Ba2Al2O5 [Immm] by MACE-MPA-0 (machine-learned potential) => heat of formation -2.8 eV/atom
YGe2 [C2/m] by PET-OMAD-S (machine-learned potential) => heat of formation -0.6 eV/atom
TiPt7 [P-6m2] by HSE => heat of formation -0.5 eV/atom
KRbLiHgF6 [P4/nmm] by r²SCAN => heat of formation -2.4 eV/atom
Cs2LuScTe4 [R-3m] by r²SCAN => heat of formation -1.5 eV/atom
A15 Cr3Ru by RPA@r2SCAN => heat of formation 0.1 eV/atom
NbTeSe [P-3m1] by r²SCAN (remark: doubtful: it includes the strain energy of another functional's geometry) => heat of formation -0.7 eV/atom
C6H6ClN [P2_1/m] by r2SCAN+D4 (remark: doubtful: it includes the strain energy of another functional's geometry) => heat of formation -0.1 eV/atom